DFT results

In₆AlP₂As₅ in Cm, lead incorporated on the indium sublattice (site 1 of 6), 16.7% Pb doping | DFT-PBE | calculated HOMO-LUMO energy gap ΔE_HL 0.000 eV
Cd3HgZnSe5 in P1, Bi substituting for Se (site 4 of 6), 1 in 20 | DFT (LDA) | calculated HOMO-LUMO energy gap ΔE_HL 0.000 eV